{"formula": "Ba1 Cd2", "sg": "Imma", "xc": "anisotropic Eliashberg theory in PBEsol", "Tc obtained by solving the anisotropic Eliashberg equations [K]": 0.0}
{"formula": "Cu2 Li1 Sn1", "sg": "P63/mmc", "xc": "anisotropic Eliashberg theory in PBEsol", "Tc obtained by solving the anisotropic Eliashberg equations [K]": 0.0}
{"formula": "CaInSn2", "sg": "P4/mmm", "xc": "anisotropic Eliashberg theory in PBEsol", "Tc obtained by solving the anisotropic Eliashberg equations [K]": 3.0}
{"formula": "Ti2CH", "sg": "P3m1", "xc": "anisotropic Eliashberg theory in PBEsol", "Tc obtained by solving the anisotropic Eliashberg equations [K]": 0.3}
{"formula": "F1 O3 Ti2", "sg": "P4/mmm", "xc": "anisotropic Eliashberg theory in PBEsol", "Tc obtained by solving the anisotropic Eliashberg equations [K]": 5.0}
{"formula": "Be1 Si2 Tc2", "sg": "I4/mmm", "xc": "anisotropic Eliashberg theory in PBEsol", "Tc obtained by solving the anisotropic Eliashberg equations [K]": 23.6}
{"formula": "Ce1 Ru1 Sn1", "sg": "C2/m", "xc": "anisotropic Eliashberg theory in PBEsol", "Tc obtained by solving the anisotropic Eliashberg equations [K]": 0.0}
{"formula": "CuAl2-type Zr2Ni", "xc": "anisotropic Eliashberg theory in PBEsol", "Tc obtained by solving the anisotropic Eliashberg equations [K]": 5.4, "experimental value": "superconducting temperature = 1.52 K"}
{"formula": "Nb3 Ti1", "sg": "Cmcm", "xc": "anisotropic Eliashberg theory in PBEsol", "Tc obtained by solving the anisotropic Eliashberg equations [K]": 14.6, "experimental value": "Nb0.75Ti0.25 (alloy, bcc, Im-3m): superconducting temperature = 10 K"}
{"formula": "NiAs-type TiSb", "sg": "P63/mmc", "xc": "anisotropic Eliashberg theory in PBEsol", "Tc obtained by solving the anisotropic Eliashberg equations [K]": 0.1}
{"formula": "La2 Rh3 Zn1", "sg": "R-3m", "xc": "anisotropic Eliashberg theory in PBEsol", "Tc obtained by solving the anisotropic Eliashberg equations [K]": 1.3}
{"formula": "Au2 Ba1", "sg": "P6/mmm", "xc": "anisotropic Eliashberg theory in PBEsol", "Tc obtained by solving the anisotropic Eliashberg equations [K]": 0.0}